First-principles data

crystal & space group & functional & result \\
\hline
tetragonal Li2NiOs3Si2 & #115 & r2SCAN & cell volume per atom 12 Å³ per atom \\
hexagonal LiPd3Sn2 & #191 & r2SCAN & total magnetic moment per atom 0.0 μ_B/atom \\
trigonal MgAl3B2 & #156 & r2SCAN & density 2.66 g/cc; formation energy ΔEcp relative to the most competing phases 49 meV per atom; cohesion energy 4.19 eV atom⁻¹; Fermi-level density of states 0.30 per eV per atom \\
tetragonal Sr3BC2H & #123 & HSE06 & theoretical electronic band gap 0.0 eV \\